Calculations on ordered CaTe0.2Se0.8 in R-3m, no. 166 with r2SCAN+rVV10 yield a crystallographic density D_x of 3.97 g/cc, a decomposition energy ΔE_d (compound minus competing phases) of 13 meV atom⁻¹ and a cohesion energy of 4.68 eV atom⁻¹.
Calculations on Ca2PtTiSi2O10 in Pc with DFT (r2SCAN) yield an E_f of -2.8 eV atom⁻¹.